Relaxed structures from a DFT study of O on C's site at the C core of the 30° Shockley partial in SiC (F-43m)

They can include metastable forms and reference structures, such as a clean host or a free molecule. Learned potentials proposed many of the starting structures, and made any amorphous part.

The defect in the dipole's cell (C287OSi288, charge +1, net moment 1 μB), relaxed in r2SCAN:
576
Lattice="16.4965 -15.1155 0.7512 15.6266 15.1155 -0.6638 0 0 12.3218" pbc="T T T"
C 9.609 7.228 -0.274
Si 20.34 5.348 -0.166
C 20.322 7.231 -0.17
Si 11.406 7.854 -0.189
Si 22.091 7.867 -0.226
C 11.426 9.748 -0.167
C 16.85 2.197 -0.057
Si 13.267 2.823 -0.094
Si 18.616 2.83 -0.081
C 13.218 4.708 -0.143
C 18.571 4.715 -0.124
Si 15.003 5.336 -0.122
C 14.987 7.224 -0.131
Si 16.768 7.85 -0.126
C 16.777 9.74 -0.101
Si 13.222 10.371 -0.105
Si 18.555 10.363 -0.117
C 18.593 12.254 -0.066
Si 11.609 0.303 0.028
C 13.273 12.262 -0.035
Si 15.071 12.898 -0.014
C 9.844 -0.349 0.075
Si 9.963 -2.235 0.22
Si 20.632 -2.188 0.178
C 22.521 -5.335 0.317
C 24.322 -2.76 0.334
Si 8.229 -4.766 0.367
Si 24.316 -4.681 0.387
C 8.214 -2.882 0.357
C 6.457 -5.374 0.458
Si 4.739 -2.244 0.567
Si 26.15 -2.173 0.654
C 4.888 -0.349 0.669
Si 3.12 0.311 0.746
C 31.691 -0.322 0.848
Si 29.933 0.318 0.899
C 3.263 2.199 0.915
C 26.305 -0.285 0.957
Si 5.074 2.808 0.985
Si 26.524 2.895 1.138
C 5.108 4.702 1.053
C 26.544 4.768 1.169
Si 6.908 5.32 1.189
Si 8.71 7.874 1.241
C 8.769 2.154 1.322
C 24.752 2.349 1.257
C 10.522 4.702 1.329
Si 22.993 5.389 1.287
C 22.981 7.261 1.296
Si 10.56 2.814 1.387
Si 21.27 2.846 1.401
C 15.9 4.709 1.426
C 21.234 4.73 1.365
Si 12.314 5.335 1.382
Si 17.675 5.337 1.417
C 12.304 7.225 1.365
C 17.656 7.221 1.409
Si 19.429 7.846 1.383
Si 14.093 7.852 1.406
C 14.108 9.742 1.434
C 19.427 9.727 1.407
C 23.088 -0.309 1.49
Si 19.598 0.32 1.549
C 14.172 2.193 1.468
C 19.514 2.205 1.464
Si 15.948 2.824 1.471
Si 15.894 10.369 1.451
C 15.941 12.261 1.511
Si 17.728 12.894 1.503
C 12.491 -0.325 1.595
C 17.841 -0.318 1.579
Si 8.953 0.292 1.607
Si 14.263 0.309 1.568
Si 24.728 0.529 1.592
C 14.407 -12.902 1.694
Si 16.189 -12.272 1.674
C 16.233 -10.382 1.733
Si 18.018 -9.755 1.744
C 14.444 -5.347 1.75
Si 16.22 -4.719 1.736
C 16.17 -2.834 1.683
Si 12.599 -2.211 1.695
Si 17.941 -2.203 1.681
Si 12.69 -9.736 1.78
C 12.69 -7.855 1.796
C 18.033 -7.865 1.765
Si 14.465 -7.231 1.765
Si 19.82 -7.239 1.8
C 19.811 -5.348 1.78
Si 10.883 -4.73 1.808
Si 21.598 -4.712 1.828
C 10.838 -2.845 1.764
C 21.557 -2.823 1.762
Si 23.334 -2.158 1.785
C 23.418 -7.888 1.917
Si 9.13 -7.238 1.89
C 9.112 -5.355 1.898
C 7.354 -0.485 1.947
C 25.221 -5.331 1.964
Si 5.568 -4.773 2.026
Si 7.334 -2.307 1.95
Si 27.027 -4.726 2.112
C 5.578 -2.903 2.069
C 27.068 -2.833 2.189
Si 28.886 -2.215 2.264
C 2.223 -0.325 2.271
Si 0.458 0.315 2.321
Si 5.767 0.307 2.297
C 29.034 -0.321 2.417
Si 27.299 0.324 2.505
C 5.97 2.179 2.538
C 27.38 2.226 2.647
Si 25.659 5.388 2.73
Si 7.806 2.756 2.794
Si 23.89 2.948 2.826
C 7.811 4.669 2.768
C 23.875 4.802 2.815
Si 9.606 5.325 2.842
C 9.608 7.23 2.808
C 22.163 2.225 2.941
C 13.218 4.707 2.938
Si 20.341 5.346 2.914
C 14.986 7.222 2.949
C 20.321 7.227 2.911
Si 11.404 7.856 2.892
Si 22.092 7.86 2.857
C 11.422 9.752 2.914
Si 22.223 0.332 3.04
C 11.479 2.183 2.963
C 16.852 2.196 3.022
Si 13.264 2.821 2.989
Si 18.617 2.829 2.999
C 18.572 4.714 2.956
Si 15.002 5.335 2.959
Si 16.767 7.849 2.955
C 16.774 9.738 2.981
Si 13.217 10.372 2.976
Si 18.552 10.362 2.965
C 13.263 12.264 3.048
C 18.589 12.254 3.02
C 15.179 -0.321 3.115
C 20.484 -0.31 3.116
Si 11.593 0.303 3.131
Si 16.939 0.311 3.103
Si 15.06 12.898 3.067
C 17.068 -12.906 3.201
Si 18.862 -12.276 3.216
C 13.503 -2.839 3.235
C 18.853 -2.833 3.246
Si 15.267 -2.206 3.209
C 9.819 -0.351 3.217
Si 13.531 -12.265 3.253
C 13.568 -10.375 3.304
C 18.91 -10.386 3.282
Si 20.704 -9.765 3.338
Si 15.347 -9.749 3.282
C 15.355 -7.861 3.301
Si 11.8 -7.234 3.346
Si 17.136 -7.234 3.301
C 11.781 -5.354 3.334
C 17.12 -5.347 3.285
Si 13.55 -4.723 3.288
Si 18.902 -4.72 3.302
Si 9.949 -2.229 3.316
Si 20.628 -2.194 3.262
C 10.028 -7.859 3.405
C 20.724 -7.869 3.353
Si 22.517 -7.238 3.43
C 22.523 -5.33 3.397
C 24.332 -2.749 3.41
C 6.455 -5.383 3.543
Si 8.224 -4.761 3.47
Si 24.319 -4.676 3.466
C 8.202 -2.873 3.49
Si 4.741 -2.242 3.651
Si 26.18 -2.185 3.732
C 4.862 -0.345 3.788
Si 3.107 0.311 3.843
C 31.666 -0.321 3.928
C 26.421 -0.316 4.048
Si 29.912 0.318 3.987
Si 24.774 0.527 3.957
C 3.249 2.205 4.001
Si 5.057 2.829 4.069
C 5.1 4.718 4.139
Si 26.538 2.903 4.222
C 26.55 4.773 4.25
C 24.781 2.342 4.343
Si 6.903 5.325 4.268
Si 8.708 7.876 4.321
C 8.746 2.124 4.411
C 10.516 4.692 4.41
C 21.232 4.728 4.446
Si 22.991 5.387 4.375
C 12.301 7.222 4.445
C 22.982 7.253 4.379
C 14.181 2.195 4.547
C 19.51 2.204 4.544
Si 10.55 2.797 4.468
Si 21.266 2.845 4.484
C 15.903 4.71 4.506
Si 12.31 5.33 4.461
Si 17.677 5.337 4.497
C 17.656 7.221 4.49
Si 14.091 7.849 4.486
Si 19.43 7.845 4.463
C 14.105 9.739 4.513
C 19.426 9.725 4.488
Si 15.889 10.367 4.53
C 23.196 -0.273 4.596
Si 14.287 0.31 4.639
Si 19.586 0.319 4.638
Si 15.953 2.825 4.55
C 15.93 12.257 4.59
Si 17.71 12.895 4.579
C 12.538 -0.329 4.66
C 17.832 -0.319 4.662
C 14.397 -12.901 4.775
Si 16.182 -12.27 4.754
C 16.23 -10.38 4.812
Si 18.016 -9.751 4.824
C 18.032 -7.861 4.845
Si 14.465 -7.231 4.846
C 14.444 -5.346 4.831
Si 16.219 -4.719 4.817
C 10.862 -2.864 4.833
C 16.168 -2.834 4.765
C 21.573 -2.809 4.842
Si 12.614 -2.214 4.768
Si 17.938 -2.203 4.762
Si 8.922 0.256 4.804
Si 12.693 -9.734 4.861
C 12.691 -7.853 4.877
Si 19.821 -7.235 4.88
C 19.815 -5.342 4.86
Si 10.891 -4.745 4.882
Si 21.604 -4.704 4.908
Si 23.363 -2.14 4.872
C 23.416 -7.883 4.998
Si 9.137 -7.261 4.962
C 9.132 -5.4 4.963
C 25.219 -5.329 5.045
Si 5.57 -4.774 5.106
Si 7.336 -2.308 5.108
Si 27.025 -4.725 5.198
C 5.574 -2.904 5.159
C 27.062 -2.833 5.283
C 2.177 -0.324 5.345
Si 28.878 -2.209 5.353
Si 0.435 0.318 5.396
Si 5.702 0.291 5.392
C 29.01 -0.314 5.52
Si 27.252 0.338 5.605
C 5.95 2.178 5.612
C 7.332 -0.494 5.669
C 27.379 2.232 5.733
C 7.806 4.673 5.846
Si 25.657 5.383 5.814
Si 7.793 2.762 5.865
Si 23.895 2.904 5.895
C 23.88 4.777 5.892
Si 9.604 5.325 5.92
C 9.607 7.23 5.888
Si 22.091 7.855 5.935
C 11.499 2.184 6.039
C 22.159 2.225 6.017
C 13.222 4.71 6.017
C 18.571 4.713 6.037
Si 15.004 5.337 6.039
Si 20.34 5.344 5.995
C 14.986 7.223 6.029
C 20.321 7.224 5.991
Si 16.766 7.849 6.034
Si 11.404 7.855 5.972
C 11.423 9.748 5.994
Si 18.545 10.359 6.041
Si 22.256 0.343 6.103
C 16.852 2.197 6.104
Si 13.274 2.826 6.065
Si 18.617 2.829 6.08
C 16.77 9.736 6.06
Si 13.218 10.371 6.056
C 18.566 12.247 6.096
C 13.267 12.261 6.128
Si 15.062 12.898 6.149
C 15.177 -0.32 6.205
C 20.5 -0.304 6.181
Si 11.669 0.3 6.188
Si 16.937 0.311 6.188
C 17.058 -12.902 6.282
Si 13.528 -12.265 6.338
Si 18.85 -12.269 6.296
C 13.504 -2.838 6.32
C 18.855 -2.831 6.325
Si 15.268 -2.205 6.292
Si 20.631 -2.188 6.338
C 9.974 -0.366 6.254
C 13.567 -10.375 6.386
C 18.904 -10.381 6.363
Si 20.699 -9.759 6.421
Si 15.346 -9.749 6.363
C 15.355 -7.86 6.382
C 20.721 -7.865 6.437
Si 11.799 -7.236 6.43
Si 17.136 -7.234 6.382
C 11.78 -5.355 6.42
C 17.121 -5.346 6.366
Si 13.55 -4.723 6.372
Si 18.903 -4.718 6.383
Si 9.991 -2.256 6.38
C 10.026 -7.86 6.493
Si 22.515 -7.238 6.511
C 22.52 -5.332 6.479
Si 8.254 -4.824 6.526
Si 24.315 -4.679 6.548
C 8.276 -3.001 6.522
C 24.322 -2.759 6.495
C 6.463 -5.394 6.617
Si 4.7 -2.236 6.714
Si 26.151 -2.172 6.815
C 4.726 -0.339 6.841
Si 3.038 0.321 6.916
C 31.676 -0.322 7.015
C 26.307 -0.284 7.118
Si 29.924 0.319 7.063
C 3.233 2.211 7.08
Si 5.051 2.824 7.138
C 5.097 4.714 7.223
Si 26.524 2.894 7.301
C 26.545 4.767 7.334
Si 6.902 5.323 7.347
C 7.367 -0.504 7.419
C 24.752 2.348 7.42
Si 22.994 5.385 7.449
Si 8.708 7.875 7.401
C 8.786 2.146 7.468
Si 10.568 2.813 7.536
C 10.525 4.702 7.486
C 21.235 4.728 7.527
Si 12.315 5.336 7.54
C 12.304 7.225 7.526
C 22.983 7.255 7.458
Si 19.432 7.848 7.541
C 14.18 2.195 7.629
C 19.514 2.205 7.626
Si 15.953 2.826 7.632
Si 21.271 2.844 7.563
C 15.903 4.711 7.587
Si 17.677 5.339 7.577
C 17.658 7.223 7.569
Si 14.093 7.852 7.567
C 14.106 9.742 7.595
C 19.431 9.73 7.562
Si 15.891 10.368 7.611
C 17.841 -0.318 7.743
C 23.088 -0.309 7.652
Si 9.003 0.272 7.694
Si 14.285 0.311 7.735
Si 19.599 0.32 7.711
C 15.933 12.259 7.675
Si 17.714 12.894 7.661
Si 16.182 -12.269 7.838
C 16.171 -2.833 7.847
Si 17.942 -2.203 7.843
C 12.532 -0.327 7.763
Si 24.729 0.529 7.754
C 14.401 -12.901 7.857
C 16.23 -10.38 7.895
Si 18.015 -9.752 7.907
Si 12.691 -9.737 7.943
C 18.031 -7.863 7.928
Si 14.465 -7.232 7.927
C 14.445 -5.347 7.913
C 19.811 -5.346 7.942
Si 16.22 -4.719 7.898
C 10.863 -2.859 7.928
C 21.556 -2.822 7.924
Si 12.617 -2.212 7.857
Si 23.334 -2.158 7.946
C 12.69 -7.856 7.96
Si 19.819 -7.237 7.964
Si 10.893 -4.742 7.971
Si 21.598 -4.711 7.99
Si 7.358 -2.309 7.986
C 23.415 -7.885 8.079
Si 9.137 -7.255 8.057
C 9.13 -5.387 8.066
C 25.221 -5.33 8.125
Si 5.574 -4.767 8.169
C 5.59 -2.892 8.201
Si 27.026 -4.725 8.274
Si 5.795 0.273 8.275
C 27.067 -2.833 8.352
Si 28.884 -2.215 8.428
C 2.185 -0.326 8.448
Si 0.438 0.317 8.495
C 29.033 -0.321 8.584
Si 27.298 0.324 8.67
C 5.99 2.149 8.664
C 27.38 2.226 8.811
Si 7.81 2.751 8.921
C 7.813 4.662 8.924
Si 25.66 5.388 8.897
Si 23.89 2.948 8.988
C 23.876 4.802 8.979
Si 9.607 5.323 8.997
C 9.608 7.228 8.968
Si 22.094 7.865 9.013
C 11.484 2.184 9.119
C 22.163 2.226 9.103
Si 13.269 2.822 9.147
C 13.219 4.708 9.098
C 18.573 4.716 9.117
Si 15.004 5.337 9.119
Si 20.342 5.349 9.075
C 14.988 7.224 9.11
C 20.324 7.232 9.07
Si 11.404 7.856 9.052
Si 16.769 7.851 9.114
C 16.779 9.741 9.14
C 11.422 9.751 9.075
Si 13.218 10.372 9.138
Si 18.557 10.365 9.118
Si 22.223 0.333 9.202
C 16.853 2.198 9.184
Si 18.618 2.831 9.16
C 13.264 12.264 9.212
C 18.601 12.258 9.17
Si 15.061 12.898 9.232
C 9.82 -0.35 9.322
C 15.182 -0.32 9.288
C 20.485 -0.31 9.279
Si 11.606 0.305 9.268
Si 16.941 0.312 9.27
C 17.061 -12.903 9.367
Si 13.53 -12.265 9.418
Si 18.854 -12.272 9.378
C 18.906 -10.384 9.449
Si 15.346 -9.749 9.445
C 17.12 -5.347 9.448
C 13.507 -2.838 9.404
C 18.853 -2.832 9.409
Si 15.271 -2.205 9.375
Si 20.629 -2.194 9.425
C 13.567 -10.375 9.468
Si 20.701 -9.765 9.504
C 15.355 -7.861 9.464
C 20.723 -7.869 9.519
Si 11.802 -7.234 9.513
Si 17.135 -7.234 9.464
C 11.783 -5.354 9.504
Si 13.553 -4.723 9.454
Si 18.902 -4.719 9.465
Si 9.965 -2.232 9.452
C 10.029 -7.858 9.578
Si 22.517 -7.239 9.592
C 22.522 -5.33 9.559
Si 8.226 -4.754 9.601
Si 24.318 -4.677 9.628
C 8.2 -2.836 9.584
C 24.331 -2.75 9.572
C 6.459 -5.371 9.694
Si 4.753 -2.24 9.772
Si 26.18 -2.185 9.894
C 4.933 -0.347 9.881
Si 3.138 0.307 9.971
C 31.667 -0.322 10.104
Si 24.774 0.527 10.12
C 26.421 -0.317 10.211
Si 29.912 0.318 10.156
C 3.268 2.197 10.153
Si 5.081 2.801 10.204
C 5.111 4.696 10.3
Si 26.538 2.903 10.386
C 26.55 4.773 10.415
Si 6.909 5.318 10.426
C 24.781 2.343 10.505
Si 22.992 5.393 10.537
C 22.98 7.264 10.54
Si 8.709 7.874 10.481
C 8.739 2.109 10.563
Si 10.561 2.798 10.624
Si 21.267 2.847 10.646
C 10.513 4.688 10.568
C 21.233 4.732 10.608
Si 12.312 5.329 10.621
C 12.302 7.221 10.605
C 17.66 7.226 10.65
Si 14.093 7.85 10.647
Si 19.435 7.852 10.622
C 19.436 9.741 10.645
C 14.176 2.195 10.709
C 19.51 2.206 10.706
Si 15.951 2.825 10.712
C 15.903 4.711 10.667
Si 17.678 5.34 10.658
C 14.109 9.741 10.674
Si 15.896 10.369 10.69
Si 17.733 12.894 10.736
C 12.505 -0.326 10.826
C 17.833 -0.318 10.827
C 23.196 -0.273 10.757
Si 8.979 0.275 10.844
Si 14.272 0.31 10.805
Si 19.587 0.32 10.8
C 15.946 12.261 10.75
C 14.399 -12.902 10.939
Si 16.183 -12.271 10.919
C 16.169 -2.834 10.929
Si 12.606 -2.211 10.932
Si 17.939 -2.203 10.926
C 16.23 -10.381 10.976
Si 18.016 -9.752 10.988
Si 12.694 -9.734 11.024
C 12.692 -7.853 11.042
C 18.033 -7.862 11.008
Si 14.466 -7.23 11.009
Si 19.821 -7.236 11.044
C 14.445 -5.346 10.995
C 19.815 -5.343 11.022
Si 10.887 -4.733 11.045
Si 16.22 -4.719 10.98
C 10.845 -2.848 10.996
C 21.573 -2.809 11.004
Si 23.363 -2.14 11.034
Si 9.131 -7.239 11.127
C 9.116 -5.358 11.127
Si 21.604 -4.704 11.07
O 7.364 -0.51 11.143
C 23.417 -7.89 11.158
C 25.22 -5.331 11.206
Si 7.35 -2.324 11.163
Si 5.58 -4.763 11.258
C 5.599 -2.864 11.298
Si 27.025 -4.726 11.359
C 27.063 -2.834 11.445
Si 28.879 -2.209 11.516
C 2.236 -0.326 11.502
Si 5.763 0.277 11.474
Si 0.466 0.315 11.558
C 29.009 -0.315 11.684
Si 27.252 0.337 11.768
C 6.006 2.129 11.761
C 27.38 2.231 11.895
Si 7.818 2.763 12.036
C 7.812 4.666 12.005
Si 25.655 5.39 11.974
Si 23.895 2.907 12.056
C 23.879 4.782 12.053
Si 9.608 5.324 12.083
C 11.482 2.184 12.203
C 22.16 2.227 12.178
C 20.501 -0.304 12.342
Si 16.932 0.311 12.349
Si 22.257 0.344 12.264
C 17.074 -12.906 12.441
C 15.166 -0.32 12.366
Si 13.529 -12.266 12.5
Si 18.868 -12.278 12.453
C 13.568 -10.376 12.548
C 18.911 -10.389 12.524
Si 15.347 -9.749 12.525
C 15.356 -7.861 12.544
Si 17.136 -7.234 12.544
C 17.122 -5.347 12.528
Si 13.547 -4.721 12.533
Si 18.903 -4.718 12.544
C 13.495 -2.835 12.482
C 18.856 -2.831 12.486
Si 15.263 -2.205 12.454
Si 20.706 -9.771 12.579
C 20.724 -7.873 12.595
Si 11.798 -7.23 12.591
C 11.774 -5.348 12.581
C 10.021 -7.847 12.652
Si 22.517 -7.242 12.671
